According to DFT-r2SCAN, an O atom (bonded to 1 In and 2 Zn; to 1 In and 3 Zn without the defect; 3.57 Å from the defect) at interstitial H (charge -1; as a hydroxyl; nearest metals Ga at 2.3 Å, Zn at 2.5 Å, Zn at 2.6 Å, In at 3.0 Å and Zn at 3.1 Å) in amorphous InGaZnO4 quenched at 3 K/ps (remark: not checked against measurements; a learned potential made the glass; it may ionize in a larger cell; metals trap two of the electrons, and in HSE06 such forms are almost never as stable as charge +1; without the cell's charged background, about 0.2 eV higher per unit of positive charge; with the core hole its sign may differ) has an initial-state O 1s binding-energy shift (relative to its element's mean in the defect-free film) of -0.35 eV and an initial-state O 1s binding-energy shift (relative to the same atom without the defect) of 0.10 eV.